a rearranged form of fluorinated β-Ga2O3(010), with terminal F and bridging F, after adsorbing 2.9 HF per nm², 1.37 nm² cell | HSE06//r2SCAN+rVV10 (remark: a rebuilt layer, which a real surface needn't reach) | energy of the highest occupied electronic state in the slab's upper half, with the vacuum level at zero -9.31 eV | local LUMO energy in the slab's upper half (vacuum level as zero) -4.70 eV
(010)-oriented α-MoO3 with 5.4 HF/nm² adsorbed on a previously adsorbate-free surface, A = 1.29 nm² per surface cell | r2SCAN+rVV10 (remark: a rebuilt layer, which a real surface needn't reach; the slab may be too thin) | energy of the highest occupied electronic state in the slab's upper half, with the vacuum level at zero -8.30 eV | local LUMO energy in the slab's upper half (vacuum level as zero) -5.98 eV
restructured a-InGaZnO4 with OH groups after adsorption of 1.7 HF molecules per nm², A = 1.16 nm² per surface cell | HSE06//r2SCAN+rVV10 (remark: a rebuilt layer, which a real surface needn't reach; one patch of a glass that a learned potential made) | energy of the highest occupied electronic state in the slab's upper half, with the vacuum level at zero -7.45 eV | local LUMO energy in the slab's upper half (vacuum level as zero) -3.94 eV
initially bare AlN(10-10) after substitution of 1.1 N per nm², each by 3 F, A = 0.93 nm² per surface cell | HSE06//r2SCAN+rVV10 | energy of the highest occupied electronic state in the slab's upper half, with the vacuum level at zero -7.56 eV | local LUMO energy in the slab's upper half (vacuum level as zero) -3.04 eV